DFT results

formula & space group & functional & remark & ΔH$_{f}$ [eV atom⁻¹] & expt. \\
\hline
9R-BaO$_{3}$Si & - & r²SCAN & - & -2.99 & BaO3Si (P212121): formation enthalpy -1620.5 kJ/mol, or -3.359 eV/atom (298 K) \\
In$_{2}$S$_{4}$Sr & I422, No. 97 & HSE & - & -1.12 & - \\
Al$_{3}$As$_{4}$B$_{2}$Sb & Imm2, No. 44 & PET-OMat-S (machine-learned potential) & - & -0.03 & - \\
CrS$_{8}$TiZr$_{2}$ & P-3m1, No. 164 & rev-vdW-DF2 & - & -1.35 & - \\
Se$_{3}$Ti$_{2}$ & R-3m, No. 166 & RPA@r2SCAN & - & -1.17 & - \\
AlB$_{3}$N$_{3}$P & P-6m2, No. 187 & SCAN & doubtful: it includes the strain energy of another functional's geometry & 1.47 & - \\
AgCu$_{4}$In$_{3}$ & P3m1, No. 156 & GGA-PBEsol & - & 0.20 & - \\
MoPtTe$_{4}$ & P-6m2, No. 187 & LAK & doubtful: it includes the strain energy of another functional's geometry & -0.10 & - \\
AlAsIn$_{4}$P$_{4}$ & I-4m2, No. 119 & GGA-PBEsol & - & -0.26 & - \\
Ge$_{4}$PoSTe$_{2}$ & Fmm2, No. 42 & r²SCAN & - & -0.01 & - \\
Hf2ZrCr3N6 & P-62m & TPSS & - & -0.80 & - \\
AgCoNiRh & Cmm2, No. 35 & PET-OMat-S (machine-learned potential) & - & 0.31 & - \\